First-principles data

MgRhBi (P4_2/mnm)
functional: r²SCAN+rVV10, with independent particles
thin-film extinction coefficient (k) at λ = 365 nm: 2.25
real part of the film's complex refractive index at 365 nm: 2.59

Sr2GaIrO6 (C2/m)
functional: r²SCAN, with independent particles
thin-film extinction coefficient (k) at λ = 365 nm: 0.44
real part of the film's complex refractive index at 365 nm: 1.95

Er5CuS4 (C2/m)
functional: r²SCAN+rVV10, with independent particles
thin-film extinction coefficient (k) at λ = 365 nm: 1.08
real part of the film's complex refractive index at 365 nm: 1.78

ZrCrAs2 (P-3m1)
functional: r²SCAN, with independent particles
thin-film extinction coefficient (k) at λ = 365 nm: 2.01
real part of the film's complex refractive index at 365 nm: 2.67

BaMgSi (P4/nmm)
functional: r²SCAN, with independent particles
thin-film extinction coefficient (k) at λ = 365 nm: 2.95
real part of the film's complex refractive index at 365 nm: 2.75

HfTiCN (R3m)
functional: r²SCAN, with independent particles
thin-film extinction coefficient (k) at λ = 365 nm: 1.68
real part of the film's complex refractive index at 365 nm: 2.92

MnPt8 (I4/mmm)
functional: r²SCAN, with independent particles
thin-film extinction coefficient (k) at λ = 365 nm: 3.38
real part of the film's complex refractive index at 365 nm: 1.91

HfMnGe (P-62m)
functional: r²SCAN, with independent particles
thin-film extinction coefficient (k) at λ = 365 nm: 2.27
real part of the film's complex refractive index at 365 nm: 2.77

Gd2O2Se (P-3m1)
functional: r²SCAN with the gap of HSE06, with independent particles
thin-film extinction coefficient (k) at λ = 365 nm: 0.00
real part of the film's complex refractive index at 365 nm: 2.53

InAlO2 (Ima2)
functional: r²SCAN+rVV10 with the gap of HSE06, with independent particles
thin-film extinction coefficient (k) at λ = 365 nm: 1.35
real part of the film's complex refractive index at 365 nm: 2.56

SrHg2In2 (I4/mmm)
functional: r²SCAN, with independent particles
thin-film extinction coefficient (k) at λ = 365 nm: 3.24
real part of the film's complex refractive index at 365 nm: 1.76

Mn2Co3Si (P-3m1)
functional: r²SCAN, with independent particles
thin-film extinction coefficient (k) at λ = 365 nm: 3.54
real part of the film's complex refractive index at 365 nm: 3.02

BiSc6Se5 (C2/m)
functional: r²SCAN, with independent particles
thin-film extinction coefficient (k) at λ = 365 nm: 1.58
real part of the film's complex refractive index at 365 nm: 2.18

La3AlO6 (Cmc2_1)
functional: r²SCAN with the gap of HSE06, with independent particles
thin-film extinction coefficient (k) at λ = 365 nm: 0.00
real part of the film's complex refractive index at 365 nm: 2.00

Sr3Ag4Ga4 (Immm)
functional: r²SCAN, with independent particles
thin-film extinction coefficient (k) at λ = 365 nm: 1.52
real part of the film's complex refractive index at 365 nm: 1.31

Ca2Pt6Si (P6_3/mmc)
functional: r²SCAN, with independent particles
thin-film extinction coefficient (k) at λ = 365 nm: 2.66
real part of the film's complex refractive index at 365 nm: 2.03

LaPr3PdCu3 (Pmm2)
functional: r²SCAN, with independent particles
thin-film extinction coefficient (k) at λ = 365 nm: 2.32
real part of the film's complex refractive index at 365 nm: 2.25

InAl3N4 (Cm)
functional: r²SCAN with the gap of HSE06, with independent particles
thin-film extinction coefficient (k) at λ = 365 nm: 0.00
real part of the film's complex refractive index at 365 nm: 2.31

Li2Sr2Zn (C2/c)
functional: r²SCAN+rVV10, with independent particles
thin-film extinction coefficient (k) at λ = 365 nm: 1.69
real part of the film's complex refractive index at 365 nm: 0.54

MnO(SeO4) (C2/c)
functional: r²SCAN with the gap of HSE06, with independent particles
thin-film extinction coefficient (k) at λ = 365 nm: 0.41
real part of the film's complex refractive index at 365 nm: 2.90

Ruddlesden-Popper Sr3Cr2O7
functional: r²SCAN+U with the gap of HSE06, with independent particles
thin-film extinction coefficient (k) at λ = 365 nm: 0.47
real part of the film's complex refractive index at 365 nm: 2.58

TaRuSb (F-43m)
functional: r²SCAN with the gap of HSE06, with independent particles
thin-film extinction coefficient (k) at λ = 365 nm: 2.78
real part of the film's complex refractive index at 365 nm: 4.31

Ba3Si6O9N4 (P3)
functional: r²SCAN with the gap of HSE06, with independent particles
thin-film extinction coefficient (k) at λ = 365 nm: 0.00
real part of the film's complex refractive index at 365 nm: 1.80

Sr3Bi2Nb3O14 (P-1)
functional: r²SCAN with the gap of HSE06, with independent particles
thin-film extinction coefficient (k) at λ = 365 nm: 0.15
real part of the film's complex refractive index at 365 nm: 2.12

Y4RuIn3 (Im-3m)
functional: r²SCAN, with independent particles
thin-film extinction coefficient (k) at λ = 365 nm: 2.95
real part of the film's complex refractive index at 365 nm: 2.26

HfZr2Ir3 (Immm)
functional: r²SCAN, with independent particles
thin-film extinction coefficient (k) at λ = 365 nm: 2.35
real part of the film's complex refractive index at 365 nm: 3.27

Sc3Ru2Ge3 (Cmcm)
functional: r²SCAN, with independent particles
thin-film extinction coefficient (k) at λ = 365 nm: 2.59
real part of the film's complex refractive index at 365 nm: 2.85

Hf2Mn3Ir (R-3m)
functional: r²SCAN, with independent particles
thin-film extinction coefficient (k) at λ = 365 nm: 2.90
real part of the film's complex refractive index at 365 nm: 2.67

Ru5Ir4 (I4/mmm)
functional: r²SCAN, with independent particles
thin-film extinction coefficient (k) at λ = 365 nm: 4.41
real part of the film's complex refractive index at 365 nm: 2.10

FeMoO4 (P-1)
functional: r²SCAN with the gap of HSE06, with independent particles
thin-film extinction coefficient (k) at λ = 365 nm: 0.68
real part of the film's complex refractive index at 365 nm: 1.73

Bi6GaO12 (R-3)
functional: r²SCAN, with independent particles
thin-film extinction coefficient (k) at λ = 365 nm: 0.47
real part of the film's complex refractive index at 365 nm: 2.74

Sc3Mo4 (I4/mmm)
functional: r²SCAN, with independent particles
thin-film extinction coefficient (k) at λ = 365 nm: 3.18
real part of the film's complex refractive index at 365 nm: 3.02